DFT results

SrBi in P63/mmc by DFT-r2SCAN => ratio of the second-greatest to the greatest of the three principal plasma energies 0.16
LuHCl in R-3m by r2SCAN+rVV10 => ratio of the second-greatest to the greatest of the three principal plasma energies 1
LiCuSb in R-3m by DFT-r2SCAN => ratio of the second-greatest to the greatest of the three principal plasma energies 1
SrGa in Pm-3m by DFT-r2SCAN (remark: only rough, in a semimetal) => ratio of the second-greatest to the greatest of the three principal plasma energies 1
NaBi in P4/mmm by r2SCAN+rVV10 => ratio of the second-greatest to the greatest of the three principal plasma energies 1
NaSrHg2 in Amm2 by DFT-r2SCAN => ratio of the second-greatest to the greatest of the three principal plasma energies 0.71
LuScH2Cl2 in R3m by r2SCAN+rVV10 (remark: only rough, in a semimetal) => ratio of the second-greatest to the greatest of the three principal plasma energies 1
HgNbS2 in P-6m2 by r2SCAN+rVV10 => ratio of the second-greatest to the greatest of the three principal plasma energies 1
Sc2PtAu in P4/mmm by DFT-r2SCAN => ratio of the second-greatest to the greatest of the three principal plasma energies 0.99
KSrBi2O6 in I-42m by DFT-r2SCAN => ratio of the second-greatest to the greatest of the three principal plasma energies 0.88, mean ε2 of the transitions between bands from 800 to 2500 nm 0.0, mean absorption of a small sphere in water from 700 to 1350 nm 28.0 μm² per μm³, mean absorption of a small sphere in water from 400 to 700 nm 10.4 μm² per μm³
CaPdP in P-6m2 by DFT-r2SCAN => ratio of the second-greatest to the greatest of the three principal plasma energies 1
YPtBi in F-43m by DFT-r2SCAN (remark: only rough, in a semimetal) => ratio of the second-greatest to the greatest of the three principal plasma energies 1
KBaBi2O6 in Fm-3m by DFT-r2SCAN => ratio of the second-greatest to the greatest of the three principal plasma energies 1, mean ε2 of the transitions between bands from 800 to 2500 nm 0.0, mean absorption of a small sphere in water from 700 to 1350 nm 36.2 μm² per μm³, mean absorption of a small sphere in water from 400 to 700 nm 9.6 μm² per μm³
LiSc2O3 in Immm by DFT-r2SCAN => ratio of the second-greatest to the greatest of the three principal plasma energies 0.79, mean ε2 of the transitions between bands from 800 to 2500 nm 0.9, mean absorption of a small sphere in water from 700 to 1350 nm 24.3 μm² per μm³, mean absorption of a small sphere in water from 400 to 700 nm 32.1 μm² per μm³
Lu2BiO2 in I4/mmm by r2SCAN+rVV10 => ratio of the second-greatest to the greatest of the three principal plasma energies 1
tsumoite (BiTe) by DFT-r2SCAN (remark: only rough, in a semimetal) => ratio of the second-greatest to the greatest of the three principal plasma energies 1